DFT results

1. cubic BN, complex of a S-for-N substitution and the B vacancy (SN–VB), charge +1, spin 1/2, about Cs symmetry, nucleus: B with 3 N at 1.53 to 1.55 Å and 1 S at 1.89 Å, 3.08 Å from the atom with the most spin: PBEsol on HSE06 geometries (remark: may be spin-contaminated) isotropic ¹¹B hyperfine coupling a -11.9 MHz, axial ¹¹B hyperfine coupling b (A∥ = a + 2b) -2.91 MHz, quadrupole coupling eQVzz/h of ¹¹B 0.92 MHz, net spin on the atom (in its Voronoi cell) -0.033 electrons